Computed values

Compound  Space group  System  Method  Result
FeIn2  Fmmm  at the lattice parameters of FeSn2  PBE  density of states within about 0.4 eV of the Fermi level 0.727 states/eV per atom; largest spin moment on one atom 2.071 μB
WReS2Te2  Pm  -  PBE  density of states within about 0.4 eV of the Fermi level 0.202 states/eV per atom